Simulation summary

| Formula | Symmetry | System | Method | Remark | Result |
|---|---|---|---|---|---|
| Pd4BiAs3 | Imm2 | - | r2SCAN+SOC | - | density of electronic states g(E) within roughly 0.2 eV on either side of the Fermi level 0.419 states/eV per atom |
| LuPtSn | P-62m | (10-10) surface plane, thickness t = 12.8 Å | PBEsol | - | density of electronic states g(E) within roughly 0.2 eV on either side of the Fermi level 0.521 states/eV per atom |
| YAsO | Imm2 | - | r2SCAN | - | density of electronic states g(E) within roughly 0.2 eV on either side of the Fermi level 0.157 states/eV per atom |
| ZrNb2CN2 | P-3m1 | (10-10) surface, 10.9 Å film | r2SCAN+SOC | - | density of electronic states g(E) within roughly 0.2 eV on either side of the Fermi level 0.327 states/eV per atom |
| MgZr2Au3 | P4/mmm | (101) surface plane, thickness t = 11.9 Å | LDA | - | density of electronic states g(E) within roughly 0.2 eV on either side of the Fermi level 0.851 states/eV per atom |
| CuSn2 | Fm-3m | (110) surface plane, thickness t = 11.3 Å | PBEsol | doubtful | density of electronic states g(E) within roughly 0.2 eV on either side of the Fermi level 0.509 states/eV per atom |
| YRh3P | I4mm | (100) surface plane, thickness t = 7.9 Å | PBEsol | - | density of electronic states g(E) within roughly 0.2 eV on either side of the Fermi level 0.576 states/eV per atom |
| TiTa2Mo | Immm | - | LDA | - | density of electronic states g(E) within roughly 0.2 eV on either side of the Fermi level 1.147 states/eV per atom; ⟨v_F⟩ 3.943 10⁵ m/s |
| ZrNi5B2 | Immm | (010) surface, 15.2 Å film | PBEsol | - | density of electronic states g(E) within roughly 0.2 eV on either side of the Fermi level 0.494 states/eV per atom |
| Ta2MnFe | P4/mmm | (110) surface plane, thickness t = 8.6 Å | rVV10 | - | density of electronic states g(E) within roughly 0.2 eV on either side of the Fermi level 1.049 states/eV per atom; spin polarization near the Fermi level -9.47 %; maximum spin magnetic moment on a single atom 0.848 μB |
| TaAsTe | Immm | (100) surface, 7.1 Å film | r2SCAN | - | density of electronic states g(E) within roughly 0.2 eV on either side of the Fermi level 0.586 states/eV per atom |
| aluminum diboride (AlB2) | P6/mmm | - | WC | - | density of electronic states g(E) within roughly 0.2 eV on either side of the Fermi level 0.124 states/eV per atom |